DFT results

1. Cu$_2$(OH)$_3$Cl (C2/m): r2SCAN+U mean Bader charge (Cu) 1.26 e, mean Bader charge (O) -1.20 e, mean Bader charge (H) 0.60 e, mean Bader charge (Cl) -0.72 e
2. Ti (Ibam): r2SCAN meta-GGA mean Bader charge (Ti) 0.00 e
3. Zr$_4$N$_3$S (P6$_3$/mmc): r2SCAN meta-GGA mean Bader charge (Zr) 1.85 e, mean Bader charge (N) -1.98 e, mean Bader charge (S) -1.47 e
4. ScNi4Ga (Cmmm): r2SCAN meta-GGA mean Bader charge (Sc) 1.65 e, mean Bader charge (Ni) -0.44 e, mean Bader charge (Ga) 0.11 e